DFT results

Compound	Symmetry	Case	Theory	Remark	Result
monoclinic HfO2	P21/c	interstitial Ir, net spin 1 μB at charge 0 and 0 μB at charge -1, in a metastable form at charge -1	r2SCAN	one charge is never the lowest (negative U); from an extrapolated curve; such barriers missed their lab check, and real ones can be far lower	classical capture barrier from the configuration-coordinate curves (electron capture at charge 0) 0.01 eV
diamond-cubic Ge	Fd-3m	C on Ge's site next to interstitial H, net spin 1 μB at charge 0 and 0 μB at charge -1, in a metastable form at charge 0	HISS	it has rearranged away from the named sites; from an extrapolated curve; such barriers missed their lab check, and real ones can be far lower	classical capture barrier from the configuration-coordinate curves (electron capture at charge 0) 0.07 eV; Marcus capture barrier (electron capture at charge 0) 0.10 eV; classical capture barrier from the configuration-coordinate curves (hole capture at charge -1) 0.00 eV; Marcus capture barrier (hole capture at charge -1) 0.00 eV
beta-Si₃N₄	-	pair made of Ge on the Si site and a N-site vacancy, 3-fold Si-coordinated N site, mean distance 1.74 Å, total magnetic moment 1 μB for q = -2 and 0 μB for q = -3, metastable configuration for q = -2	r2SCAN	it has rearranged away from the named sites; such barriers missed their lab check, and real ones can be far lower	classical capture barrier from the configuration-coordinate curves (electron capture at charge -2) 0.05 eV; Marcus capture barrier (electron capture at charge -2) 0.05 eV; Marcus capture barrier (hole capture at charge -3) 1.50 eV
InGaZnO₄	P2/m, No. 10	pair made of an O-site vacancy and an O-site vacancy, cation-ordered cell, pair of O sites: 2 Ga + 2 Zn neighbours, average bond length 1.99 Å, and 2 Ga + 2 Zn neighbours, average bond length 1.99 Å, M = 1 μB at charge +1, M = 0 μB at charge 0, metastable structure in charge state +1	HSE06	one charge is never the lowest (negative U); such barriers missed their lab check, and real ones can be far lower	classical capture barrier from the configuration-coordinate curves (electron capture at charge +1) 0.02 eV; Marcus capture barrier (electron capture at charge +1) 0.02 eV; classical capture barrier from the configuration-coordinate curves (hole capture at charge 0) 0.43 eV; Marcus capture barrier (hole capture at charge 0) 0.34 eV
quartz (SiO₂)	P3₂21, No. 154	N interstitial, total magnetic moment 0 μB for q = -1 and 1 μB for q = -2, metastable configuration at q = -1	r2SCAN	a lower electronic state was found; one charge is never the lowest (negative U); one vibration describes it poorly; from an extrapolated curve; such barriers missed their lab check, and real ones can be far lower	classical capture barrier from the configuration-coordinate curves (electron capture at charge -1) 0.48 eV; Marcus capture barrier (electron capture at charge -1) 0.37 eV; classical capture barrier from the configuration-coordinate curves (hole capture at charge -2) 2.29 eV; Marcus capture barrier (hole capture at charge -2) 0.17 eV
cubic In₂O₃	-	P on the O site, spin-polarized, total moment 1 μB at charge state +2 and 0 μB at charge state +1	HISS	it has rearranged away from the named sites; one charge is never the lowest (negative U); such barriers missed their lab check, and real ones can be far lower	classical capture barrier from the configuration-coordinate curves (electron capture at charge +2) 0.07 eV; Marcus capture barrier (electron capture at charge +2) 0.09 eV
zinc-blende GaAs	F-43m	vacancy of As, net spin 0 μB at charge +3 and 1 μB at charge +2	r2SCAN	one charge is never the lowest (negative U); one charge would lose its carrier to a band; such barriers missed their lab check, and real ones can be far lower	classical capture barrier from the configuration-coordinate curves (hole capture at charge +2) 0.11 eV; Marcus capture barrier (hole capture at charge +2) 0.11 eV
c-Si	-	substitutional Ni atom, spin-polarized, total moment 1 μB at charge state +1 and 0 μB at charge state 0	HISS	the spin is unsure; a lower electronic state was found; the carrier changes its orbital on the way; from an extrapolated curve; such barriers missed their lab check, and real ones can be far lower	classical capture barrier from the configuration-coordinate curves (hole capture at charge 0) 0.00 eV